Computed values

compound, space group, case, method, result
TiNbN2, "P4/mmm, tetragonal", ε_biax = +1.6% in the (001) plane, DFT (r2SCAN), "density of states within about 0.2 eV of the Fermi level 0.473 states/eV per atom; mean Fermi velocity 7.785 10⁵ m/s; mean in-plane stress, positive in tension 10.60 GPa"
Ag2NiSn, P4/nmm, -, DFT (LDA), density of states within about 0.2 eV of the Fermi level 0.458 states/eV per atom